First-principles data

## Si3N4 on the polar faces of GaN, N atom (bonded to 4 Ga at 1.91 to 2.00 Å; 2.4 Å from the defect's centre; 3.2 Å into the GaN from the interface at the N face (000-1) of GaN) at interstitial H (charge -1; 4.6 Å into the GaN from the interface at the N face (000-1) of GaN) in a stack
PBEsol ΔSCF on HSE06 geometries results
remark: atoms' shifts narrowly missed their lab check; one small model of the interface
change in the same atom's N 1s binding energy on introducing the defect: -0.82 eV
N 1s initial-state shift referenced to the same atom without the defect: -0.78 eV
N 1s chemical shift due to final-state effects, relative to the same atom in the defect-free system: -0.04 eV

## disilicon dinitride oxide (Si₂N₂O) in Cmc2₁, orthorhombic, Sc on the Si site, charge -1, atom: N with 2 Si at 1.66 Å and 1 Sc at 2.00 Å, 2.0 Å from the defect
PBEsol ΔSCF on r2SCAN geometries results
remark: such values missed their lab check
E_B(N 1s) − E_B(N 1s, perfect crystal): -1.93 eV